Computed values

Formula & Functional & Remark & Cahill–Pohl κ$_{min}$ at 300 K [W/(m·K)] & Cahill–Pohl κ$_{min}$(T → ∞) [W/(m·K)] & Longitudinal sound velocity [km/s] & Shear sound velocity [km/s] \\
\hline
B$_{64}$N$_{29}$H$_{7}$ glass (density 3.092 g/cm³) & r2SCAN+rVV10 & a learned potential made the glass; the glass is under strong stress & 1.9 & 5.5 & 14.8 & 8.91 \\